{"compound": "Sc4CN3", "space_group": "Pm-3m, No. 221", "method": "PET-OMat-S (machine-learned potential)", "remark": "without LO-TO splitting", "maximum zone-center phonon frequency (no LO-TO splitting) [cm-1]": 511}
{"compound": "PbB2SiO6", "space_group": "R-3", "method": "SevenNet-0 (machine-learned potential)", "remark": "without LO-TO splitting", "maximum zone-center phonon frequency (no LO-TO splitting) [cm-1]": 1220}
{"compound": "cubic Rb2PtI6", "system": "(001) biaxial strain, ε∥ = +3%, ε⊥ = 0", "method": "r2SCAN", "remark": "without LO-TO splitting", "maximum zone-center phonon frequency (no LO-TO splitting) [cm-1]": 175}
{"compound": "Ti2MnOs", "space_group": "Fm-3m, No. 225", "method": "PBE", "remark": "without LO-TO splitting", "maximum zone-center phonon frequency (no LO-TO splitting) [cm-1]": 293}